First-principles data

Ga on the Ge site in ordered Ge0.125Si0.875 (space group R3m, rhombohedral) (biaxial ε_∥ = +1% in (0001) ({111} in cubic indices), 1/4 substitution) was studied in MACE-MPA-0 (machine-learned potential), where its energy of substitution equals 0.3 eV.
A neutral Li vacancy (next to 3 Ga, 4 In and 7 Li) in Li3InGa (space group R3m) (35-atom cell) was studied in GGA-PBEsol, where its mean outward displacement of first-shell atoms from the defect site equals -0.104 Å and its maximum displacement of a host atom from its unrelaxed position equals 0.449 Å.
Hf on the Ta site in TaCuS2 (space group P6_3mc, hexagonal) (1 in every 8 substituted) was studied in GGA-PBE, where its density of states within about 0.4 eV of the Fermi energy equals 0.096 states/eV per atom.
Within PET-OMat-S (machine-learned potential), a neutral Ta-on-Sn antisite in Ta6SnPb (space group Pm-3, cubic) (32-atom supercell, referenced to the pure elements) is found to have an energy of formation of 0.2 eV.
A neutral N interstitial in L12 AuCu3 (space group Pm-3m) (32-atom cell) was studied in GGA-PBE, where its maximum displacement of a host atom from its unrelaxed position equals 0.101 Å.
Within AM05, a (001) film of Zr2N2O (about 8 Å thick (on the ordered crystal's own axes), with S for the outermost O) is found to have a calculated E_g of 0.0 eV.
a (11-20)-oriented ordered Sn0.5Ge0.5Sb surface (space group R3m, rhombohedral) (4.8 Å thick film) was studied in DFT-LDA, where its density of states within about 0.2 eV of the Fermi energy equals 0.327 states/eV per atom.
Within r²SCAN, a neutral Tl-site vacancy in rock-salt TlBr (bromine-rich, 32 atoms/cell) (remark: doubtful: it includes the strain energy of another functional's geometry) is found to have an energy of formation of 0.2 eV.
a (010)-oriented TaNbAsP surface (space group Imm2, orthorhombic) (5.1 Å thick film) was studied in GGA-PBE, where its workfunction equals 4.5 eV.
YSc4N5 (space group Immm, orthorhombic) was studied in GGA-PBEsol, where its calculated E_g equals 0.0 eV.
Within GGA-PBEsol, the (11-20) surface of Si3C2Ge (space group P3m1) (9.8 Å film) is found to have an average nearest-neighbor distance of 1.930 Å, a slab thickness d between the centres of the outermost atoms of 9.894 Å and a min. internuclear distance of 1.364 Å.
A 2D form of ordered SnS0.5Se1.5 (space group C2/m, monoclinic) (thickness of 2 layers) was studied in rSCAN, where its hole effective mass m_h* harmonically averaged over directions equals 0.380 m0.
ordered Hf0.5Zr0.5Si (space group P2_1/m, monoclinic) was studied in WC, where its density of states within about 0.2 eV of the Fermi energy equals 0.245 states/eV per atom.
Ga5Al3N3As5 (space group P3m1, trigonal) was studied in SevenNet-0 (machine-learned potential), where its volume per atom equals 19 Å³/atom.
ordered In0.5Ga1.5O3 (space group R3, rhombohedral) was studied in r²SCAN, where its bulk elastic modulus equals 212 GPa.
Within GGA-PBE, InGa2N3 (space group P3m1, trigonal) is found to have a calculated largest energy gap near the Fermi level of 0.524 eV and a calculated energy gap between occupied and unoccupied states of 0.524 eV.